## Co4NiSi10 (space group R-3m, #166)
MACE-MPA-0 (machine-learned potential) results
remark: without LO-TO splitting
top zone-centre optical mode: 360 cm-1